pristine Co(0001), surface Co atom (bonded to 9 Co, and to C of the adsorbate; 0.1 Å above the adsorbate-free surface's top heavy atom; one of 3 alike) beside reacted ZnMe2 (split into CH3Zn (on Co) and CH3 (on Co)), coverage 1.19 per nm² | r²SCAN+rVV10 (remark: other products may be lower) | shortest bond length Co-Co 2.43 Å | longest bond length Co-Co 2.49 Å | bond length Co-C (to the adsorbate) 2.15 Å